Cu₅Li₂S₅ in C2, No. 5 was studied in PBEsol, where its calculated band gap equals 0.00 eV. Mg₄N₁₂P₆Te(11̄0) surface in P1, No. 1 was studied in r2SCAN (remark: may be polar), where its surface energy equals 1.42 J/m². Within r2SCAN+D4, C₅Hf₄Ta₂(011̄8) surface in R3̄m, No. 166 is found to have a work function of 3.66 eV. Au₃BaBi₄LaTh in Cc, No. 9 (temperature: 300, bands: hse06, carriers: holes, doping: 19) was studied in r2SCAN's bands fitted to HSE06's (with spin-orbit coupling), where its band gap of the bands used, in HSE06 with spin-orbit coupling equals 0.40 eV.